First-principles data

formula & symmetry & case & method & remark & result \\
\hline
P substituting for Al at the coincidence interface of Al3Sc(111) with Ru(0001) & - & one solute atom per 0.87 nm², matched at 3:13 surface cells, rotated by 16.1°, Ru strained by 2.7% and 2.7% & r²SCAN & not checked against measurements; an idealized interface, with no sites tried inside the Ru & solute segregation energy to the energetically preferred site from a substitutional site in bulk Al₃Sc (negative if bound) -0.88 eV \\
alpha-quartz GeO2 & P3121 & vacancy of Ge, charge -3, spin 1/2, about C1 symmetry, nucleus: O with 1 Ge at 1.77 Å, with the most spin & HSE06 & this charge is never the stable one & ¹⁷O HFC principal value Aii (lowest in magnitude) 102 MHz; ¹⁷O principal hyperfine coupling constant (middle by magnitude) 106 MHz; oxygen-17 hyperfine interaction tensor eigenvalue farthest from zero -311 MHz; core-polarization contribution to the ¹⁷O isotropic hyperfine coupling constant 118 MHz \\
a-GaZnO (Ga:Zn = 1:1) & - & Zn atom (neighbours O at 1.80, 1.88 and 1.98 Å; nearest metal Zn at 2.71 Å; 2.51 Å from the defect) at an O vacancy (charge +2; the missing O was bonded to 2 Ga and 2 Zn; nearest metals Ga at 1.8 Å, Ga at 2.4 Å, Zn at 2.5 Å, Zn at 2.8 Å and Zn at 2.8 Å) & HSE06 on r²SCAN geometries & such values missed their lab check; a learned potential made the glass; includes a lasting rearrangement of the glass & ⁶⁷Zn quadrupole coupling C_Q (eQV_zz/h) 56.4 MHz; electric field gradient asymmetry parameter 0.53 \\
clean (010) face of orthorhombic NiSi (Pnma, shortest axis b) & - & N atom (bonded to O and Co, and to Si and Ni of the surface) of intact adsorbed Co(CO)3(NO), coverage = 0.89/nm2 & r²SCAN+rVV10 & the thin slab distorts; the surface is metastable, as it has a lower form; partly dissociated, with a bond stretched by over 18%; a bond of the surface opens & d_N-O 1.50 Å; d_N-Co 2.02 Å; N–Si bond length to the surface 1.83 Å; N–Ni bond length to the surface 2.01 Å; height along the surface normal, measured from the adsorbate-free slab's topmost heavy atom 0.9 Å \\
reaction Ru(dmpd)2* + O* → Ru(dmpd)* + CH3C(CH2)CHC(CH3)CH2O* on Ru(0001) & - & dmpd: 2,4-dimethylpentadienyl & RPBE//rev-vdW-DF2 & this method puts whole depositions too far uphill & ΔE_rxn (species adsorbed separately) -0.94 eV \\
gaseous SnH2(OSiMe3) & - & name: dihydrido(trimethylsiloxo)tin & ωB97M-V//ωB97X-D3(BJ) & not checked against measurements & adiabatic electron affinity (AEA) 2.35 eV \\
F⁻-induced Si–N bond scission in the SiCN model cluster Si(CH₃)(OH)₂-NHSiH₃ in water & - & associative pathway, 3 additional explicit waters, etchant concentration 1 mol/L & PBE0-D3(BJ)/SMD//B3LYP-D4 & this method missed its lab check; in ωB97M-V/SMD it lies below a neighboring minimum, so is no barrier from that side & Gibbs free energy change from the isolated reactants to the third transition state (coupled Si-N cleavage and H transfer) at 25 °C 67.0 kJ/mol \\
amorphous In-Zn oxide (In:Zn = 2:1) & - & O atom (neighbours Zn at 2.01 Å (which has 4 O), In at 2.11 Å (5 O), In at 2.20 Å (5 O), In at 2.32 Å (4 O); 3.29 Å from the defect) at an O vacancy (charge 0; the missing O was bonded to 3 In; nearest metals In at 1.4 Å, In at 2.1 Å, In at 2.4 Å, In at 3.3 Å and In at 3.3 Å) & r²SCAN ΔSCF & not checked against measurements; a learned potential made the glass & O 1s binding energy relative to the average for oxygen in the defect-free film 0.40 eV \\
Si(100)-(2×1), with one H on each dimer atom & - & band of the bend of SiH bonded to three Si (2 modes per cell) at the reacting site before the step Si-H* + HfCl4 → Si-HfCl3* + HCl, 1.2 nm² cell & PBEsol & not checked against measurements & IR intensity per cell with the field normal to the surface 0.2 km/mol \\
InGaZnO₄ (amorphous, bare surface) & - & surface In atom (bonded to 3 O; 1.3 Å below the adsorbate-free surface's top heavy atom) beside reacted Si2H6 (split into H3OSi (with O from the slab, with no bond to the surface) and SiH3 (on O)), coverage = 0.86/nm2 & r²SCAN ΔSCF on r²SCAN+rVV10 geometries & its lab check passed, but had no case like this; one small patch, and a learned potential made the glass; its calibration, in a metal, may not carry over; other products may be lower & BE(In 3d5/2) relative to E_vac of the surface prior to adsorption (single-line experimental calibration) 450.11 eV \\
gas-phase reaction TiCl3Br → TiCl2Br + Cl & - & - & PBE0-D3(BJ) & - & reaction enthalpy for bond cleavage at 298 K 368.9 kJ/mol; reaction entropy at 298 K and 1 bar 145 J/(mol K) \\
bare W(110) slab & - & reaction Ru(EtCp)2 → C14H17Ru* + H* (by C-H scission; Ru(EtCp)2 = bis(ethylcyclopentadienyl)ruthenium) at a full inhibitor layer of pyridine (bound by pyridine → C5H4N* + ½ H2; 4.7 per nm²), less one molecule per cell,, 1.48 nm² supercell, gas pressure 10 Pa & transition-state theory on rev-vdW-DF2//r²SCAN+rVV10 & not checked against measurements; the inhibitors move aside, over an unknown barrier; with estimated vibrations & activation energy for reaction out of the adsorbed state from the Arrhenius equation at 250 °C 1.06 eV; lg(k/s⁻¹) for the reaction starting from the adsorbed state, 250 °C 2.4; log10 of the reverse rate constant in s⁻¹ at 250 °C 6.7; lg of the reactive collision probability at the surface at 250 °C -6.5 \\
gas-phase dissociative electron attachment e⁻ + BMe(OMe)2 → BMe(OMe) + OCH3⁻ & - & - & CCSD(T)//ωB97X-D3(BJ) & not checked against measurements & 0 K thermochemical threshold energy 4.25 eV \\
wurtzite AlN doped with Si (6.25% of cation sites), charge-compensated by cation vacancies (2.08% of cation sites) & - & stress-free, single Al₄₄Si₃N₄₈ special quasirandom structure, lowest-barrier path found without constraints for polarization reversal in 48 formula units & r²SCAN+rVV10 & - & transition-state volume per cation 20.92 Å3; c/a ratio at the transition state 1.619; calculated bandgap energy (at the transition state) 3.3 eV \\
L12 PdCu₃ & - & - & r²SCAN & not checked against measurements & total Fermi surface area, summed over both spins 37.8 Å⁻²; average Fermi velocity 8.55 ×10⁵ m/s; DOS at EF 0.387 states/(eV atom) \\
amorphous InGaZnO_x (In/Ga/Zn molar ratio 2/1/1) & - & O atom (bonded to 2 In and 1 Zn at 1.94 to 2.18 Å), non-defective cell, melt-quench realization 5 & HSE06 on r²SCAN geometries & such values missed their lab check; a learned potential made the glass; the sign means little, as η is near 1 & nuclear quadrupole coupling constant C_Q of ¹⁷O 5.41 MHz \\
Ga₂O₃ in the amorphous state & - & Ga atom (bonded to 4 O at 1.85 to 1.89 Å) (the higher in coupling of 2 such), non-defective cell, melt-quench realization 1 & r²SCAN with semicore states & such values missed their lab check; a learned potential made the glass; the sign means little, as η is near 1 & ⁷¹Ga QCC (C_Q) 11.4 MHz \\
β-Si₃N₄(0001) with a mixed termination of 6.0 NH₂ nm⁻² and 6.0 NH nm⁻² & - & etch step (*N)2SiF2 + HF(g) + iPrOH(g) → (*N)SiF3 + *NH + CH3(CH(CH3)(OH))(g) (HF breaking the Si-N back bond, with iPrOH as the proton's relay; once the site has reacted with 1 HF; the site also has a dative bond to *NH2), simulation box with 1.50 nm² in-plane area & r²SCAN+rVV10 & not checked against measurements; other bonds change too & net energy change from separated reactants to separated products at the best site located -1.47 eV \\
gaseous NbCl4(NCO)⁺ & - & doublet, cation of: tetrachloro(isocyanato)niobium & ωB97X-D3(BJ) & - & maximum bond angle θ(Cl-Nb-N) 106 degrees \\
CH₃CCCCH₃ on the (110) surface of molybdenum & - & - & RPBE//rev-vdW-DF2 & the same calculation in rev-vdW-DF2 missed its lab check & formation energy referenced to gas-phase CH₄ and H₂ 4.63 eV \\
aqueous oxidation of the Si-Si bond of SiH(SiH3)2-SiH3 (a cluster model of silicon) by H2O2 with F⁻ & - & stepwise oxidation by 1 molar preassociated etchant with 3 added explicit waters & ωB97M-V/SMD//B3LYP-D4 & this method missed its lab check & ΔG‡(25 °C, largest rise from reactants or any earlier minimum) 107.3 kJ/mol; log10(k_Eyring/s⁻¹) per bond at 25 °C with 1 mol/L pre-associated etchant -6.0 \\
two-atom system of uncharged Be and I in free space & - & lowest electronic state found, relative to the separated-atom limit & scalar-relativistic ωB97M-V & not checked against measurements & V(r = 0.125 Å) 9672.5 eV; V(r = 0.15 Å) 7066.0 eV; V(r = 0.2 Å) 4171.9 eV; V(r = 0.25 Å) 2631.4 eV; V(r = 0.35 Å) 1206.5 eV; V(r = 0.4 Å) 872.6 eV \\
sodium- and aluminum-codoped wurtzite ZnO, with 4.17% and 4.17% of cation sites occupied, respectively & - & zero external stress, random alloy modelled by one Zn₄₄Na₂Al₂O₄₈ SQS, no domain walls & r²SCAN & the same calculation in r2SCAN+rVV10 missed its lab check & piezoelectric coefficient d33 11.7 pm/V; piezoelectric coefficient d31 -5.7 pm/V; piezoelectric coefficient d15 -12.6 pm/V; film piezoelectric modulus d33,f under substrate clamping, along c 5.83 pm/V \\
hydroxylated (0001) surface of α-quartz SiO₂, initially with 9.7 geminal silanol groups nm⁻², after adsorbing 4.2 HF nm⁻² & - & reaction HF(g) → HF(surface, split or whole), periodic surface cell, 1.44 nm² in area & r²SCAN+rVV10 & not checked against measurements; a rebuilt layer, which a real surface needn't reach & mean reaction energy between zero coverage and this coverage -0.78 eV; mean reaction energy between 2.8 nm⁻² and this coverage -0.78 eV \\
Sm-doped m-HfO₂ (P21/c), 18.8 cat% Sm, with 4.69% compensating O vacancies & - & σ = 0, single SQS configuration, Hf₂₆Sm₆O₆₁ & r²SCAN+rVV10 & - & Z*(Sm), mean 3.99 e; Z*(Hf), mean 5.06 e; Z*(O), mean -2.55 e \\
polar orthorhombic ZrO₂ (Pca2₁) with N on 3.12% of anion sites, charge-compensated by vacancies on 1.56% of O sites & - & (001) film, biaxial misfit strain +2%, Zr₃₂O₆₁N₂ computational cell & r²SCAN+rVV10 & - & effective coordination number of Zr 6.5; mean bond length around Zr 2.158 Å; effective coordination number of O 3.3; mean bond length around O 2.158 Å; effective coordination number of N 3.8; mean bond length around N 2.149 Å \\
an isolated pair of neutral Os and Bi atoms & - & lowest electronic state found, the interaction energy over the bare nuclei's repulsion & scalar-relativistic r²SCAN & not checked against measurements; lacks spin-orbit coupling, which matters here & screening function of the repulsive pair potential at 2 Å 2.81e-05; screening function of the repulsive pair potential at 2.2 Å -3.93e-05; screening function of the repulsive pair potential at 2.4 Å -6.28e-05 \\
wurtzite Al0.75Sc0.25N with Be on 2.08% of the cation sites and O on 2.08% of the anion sites & - & stress-free, one quasi-random Al35Sc12BeN47O cell & PBEsol & - & longitudinal acoustic velocity along c (open circuit) 8.98 km/s \\
gas-phase dissociative ionization e⁻ + SnMeEt → SnMe⁺ + C2H5 + 2 e⁻ & - & - & B2GP-PLYP-D3(BJ)//ωB97X-D3(BJ) & not checked against measurements & 0 K thermochemical threshold energy 8.87 eV \\
C on the O site of o-Hf₀.₅Zr₀.₅O₂ sandwiched between TiN(111) electrodes having 5.6 more O per nm² & - & 1.4 angstrom from the electrode's outer atomic plane at interface no. 2, bonding partners 3 Ti and 1 Zr, 6.3×10¹³ per square centimetre & HSE06 & one site in one model; run without spin; not checked against measurements & E_form at the electrode EF vs. graphite and molecular O₂ 4.08 eV \\
the gas-phase reaction Ti(C5Me5)(OMe)3 + H2 → Ti(C5Me5)H(OMe)2 + MeOH & - & - & CCSD(T)//PBE0-D3(BJ) & not checked against measurements & 298 K reaction enthalpy 119.7 kJ/mol \\
a shorted capacitor of wurtzite Ga0.67Sc0.33N (0001) between Pt(111) electrodes & - & 8 cation planes thick, ordered alloy with zigzag chains of the rarer cation, fcc Pt strained to fit the film, abrupt single-domain model & r²SCAN+rVV10 & this method missed its lab check; includes any change in the interface's bonding & change in electron barrier height on polarisation reversal (pointing away from the electrode minus towards it) -0.27 eV; electron barrier change ΔΦn upon switching, scaled to the thick-film limit (polarization away from the electrode minus toward it) -0.27 eV; effective screening length of the electrodes -0.010 Å \\